* cubic Co2MnSn (space group Fm-3m, #225), vanadium replacing cobalt, 1 in 16: DFT-r2SCAN (remark: doubtful) density of states within about 0.4 eV of the Fermi level 0.547 states/eV per atom, spin polarisation near the Fermi level -6.34 %, net spin moment of the cell 37.88 μB, largest spin moment on one atom 3.510 μB
* tetragonal N4TiZr3 (space group I4/mmm, #139), Hf_Zr (site 1 of 2), 8.33% Hf: r2SCAN+SOC density of states within about 0.4 eV of the Fermi level 0.390 states/eV per atom
* hexagonal Al2In3Ti3 (space group P-62m, #189), (10-10) surface, 6.4 Å film: DFT-HSE06 work function 3.76 eV
* orthorhombic Cd2HgMnTe4 (space group Pmm2, #25), Bi_Mn, 1 in 4: DFT (LDA) (remark: doubtful: the moment doesn't fit the electron count, so bands are partly filled on this k-mesh) computed widest gap near the Fermi level 0.362 eV, computed gap between filled and empty levels 0.000 eV